| Formula | Symmetry | Case | Method | Surface energy σ [J/m2] |
|---|---|---|---|---|
| Pb6O(BO3)3Br | Pbcm | (120) surface | r2SCAN+rVV10 | 0.48 |
| (10-10) Ti2NbMo2 surface | R-3m | - | DFT-r2SCAN | 2.65 |
| (10-12) NdGa3 surface | P63/mmc | - | DFT-r2SCAN | 1.13 |
| (211) La2Cu2Sn surface | P4/mbm | - | DFT-r2SCAN | 0.93 |
| K3Nb(O2)4 | I-42m | (101) surface | DFT-r2SCAN | 0.35 |
| (22-43) Ti8Sb surface | R-3 | - | DFT-r2SCAN | 1.80 |
| (110) LaAu surface | Cmcm | - | DFT-r2SCAN | 0.97 |
| (103) Ti5VRh6 surface | P4/mmm | - | DFT-r2SCAN | 2.14 |
| (11-22) AlB2-type TaB2 surface | P6/mmm | - | DFT-r2SCAN | 1.71 |
| (113) CaCdSe2 surface | P-4m2 | - | r2SCAN+rVV10 | 0.57 |
| CdMoN2 | P63mc | (10-15) surface | r2SCAN+rVV10 | 1.58 |
| (112) NbIrSi surface | Pnma | - | DFT-r2SCAN | 2.43 |
| (001) MgCuZn surface | Imma | - | DFT-r2SCAN | 1.41 |
| Sc3Te | Cmcm | (112) surface | DFT-r2SCAN | 0.97 |
| (100) Y6InSi2 surface | Immm | - | DFT-r2SCAN | 1.22 |
| (010) CsTbZnSe3 surface | Cmcm | - | DFT-r2SCAN | 0.24 |